PBEsol run on otherwise H-terminated Si(001)-2×1, band of the antisymmetric Si-H stretch of SiH2 bonded to two Si (one mode per cell) at the reacting site after the step Si2H6(g) → Si2H5* + H* (at the two atoms of one dimer (bare Si and bare Si)), computational cell 2.4 nm² in area (remark: the product may have lower forms) finished: harmonic frequency ω = 2128 cm^-1
PBEsol run on OH-terminated amorphous SiO2 (4.1 OH nm⁻²), band of the antisymmetric Si-O stretch of O bonded to two Si (one mode per cell) at the reacting site after the step O-H* + SiMe3(OEt) → O-SiMe3* + EtOH, computational cell 1.5 nm² in area (remark: such values missed their lab check in r2SCAN+rVV10; one small patch, and a learned potential made the glass; the product may have lower forms) finished: harmonic frequency ω = 1014 cm^-1
RPBE at r²SCAN's lattice run on wurtzite gallium(III) nitride, Fe–Si complex (FeGa–SiGa), charge +1, C1 symmetry, local vibrational mode: the 2nd highest of 7 (remark: may lie within the host's longitudinal optical band) finished: harmonic frequency ω = 774 cm^-1
PBEsol at r²SCAN's lattice run on monoclinic hafnium dioxide, C–N complex (CO–NO), charge +2, at a 3-fold site of O, C1 symmetry, local vibrational mode: the only one, mainly a stretch of N-C (remark: its lab check passed, but had no case like this) finished: harmonic frequency ω = 1685 cm^-1
r²SCAN+rVV10 run on β-Si3N4(0001) with 6.0 NH2 and 6.0 NH per nm², gain peak (mostly the antisymmetric N-H stretch of hydrogen-bonded NH2 bonded to Si) in the infrared difference spectrum (after less before, reacting groups only, field normal to the surface, 20 cm-1 line width) of the step N-MoF5* + NH3 → N-MoF4(NH2)* + HF (earlier: MoF6 binds at N-H and loses F as HF; one surface proton had also moved), 1.5 nm² cell (remark: such values missed their lab check in r2SCAN+rVV10; the product may have lower forms) finished: harmonic frequency ω = 3563 cm^-1
RPBE at r²SCAN's lattice run on 4H-carborundum, vacancy–H complex (Vac_Si–H_i), 4H polytype, charge -1, C3v symmetry, local vibrational mode: the highest of 3, mainly a stretch of C-H (remark: the ground state's spin is unsure) finished: harmonic frequency ω = 2980 cm^-1
ωB97X-D3(BJ) run on gaseous AlFBr2⁻, doublet, anion of: dibromofluoroaluminium finished: harmonic vibrational frequency of mode 1 of 6 (ascending order) = 84 cm^-1, harmonic vibrational frequency of mode 2 of 6 (ascending order) = 154 cm^-1, harmonic vibrational frequency of mode 3 of 6 (ascending order) = 191 cm^-1, harmonic vibrational frequency of mode 4 of 6 (ascending order) = 325 cm^-1, harmonic vibrational frequency of mode 5 of 6 (ascending order) = 370 cm^-1, harmonic vibrational frequency of mode 6 of 6 (ascending order) = 733 cm^-1
rev-vdW-DF2 run on clean Si0.25Ge0.75(001)-2×1, band of the bend of SiH bonded to two Ge and Si (2 modes per cell) at the reacting site after the step SiH2Cl2(g) → SiHCl2* + H* (at the two atoms of one dimer (bare Si and bare Si)), computational cell 2.5 nm² in area (remark: the product may have lower forms) finished: intensity-weighted centroid of the harmonic frequencies = 578 cm^-1
r2SCAN run on monoclinic zirconium oxide (P21/c, No. 14), H–O complex (H_i–O_i), charge -1, C1 symmetry, local vibrational mode: the 3rd highest of 3, a bend or wag of H across its bond to O (remark: may lie within the host's longitudinal optical band) finished: harmonic frequency ω = 838 cm^-1, ¹⁸O-labelled mode wavenumber in the harmonic approximation (label replacing the ¹⁶O of the defect) = 833 cm^-1
rev-vdW-DF2 run on bare α-Al2O3(0001), band of the rock of CH3 bonded to N (the 2nd highest in wavenumber of 3 such; one mode per cell) at the reacting site after the step SiMe3(NMe2) → SiMe3* + NMe2*, 1.4 nm² cell (remark: such values missed their lab check in r2SCAN+rVV10; the product may have lower forms) finished: harmonic frequency ω = 1123 cm^-1
r²SCAN+rVV10 run on AlN(10-10), with one NH2 on each top Al and one H on each top N, band of the antisymmetric deformation of CH3 bonded to C (mixed with the antisymmetric deformation of CH3 bonded to N; scissor of CH2 bonded to C and N; 5 modes per cell) at the reacting site after the step N-H* + Hf(NEtMe)4 → N-Hf(NEtMe)3* + HNEtMe, 0.9 nm² cell (remark: noisy force constants; the product may have lower forms) finished: intensity-weighted centroid of the harmonic frequencies = 1470 cm^-1, harmonic wavenumber ν̃ of the deuterated analogue (D instead of H) = 1056 cm^-1
r²SCAN+rVV10 run on H-saturated Si0.5Ge0.5(100)-(2×1) with one H per dimerized surface atom, band of the bend of GeH bonded to two Ge and Si (2 modes per cell) at the reacting site before the step Si-H* + Hf(NMe2)4 → Si-Hf(NMe2)3* + HNMe2, computational cell 1.2 nm² in area (remark: one random arrangement of the alloy) finished: intensity-weighted centroid of the harmonic frequencies = 556 cm^-1, harmonic wavenumber ν̃ of the deuterated analogue (D instead of H) = 398 cm^-1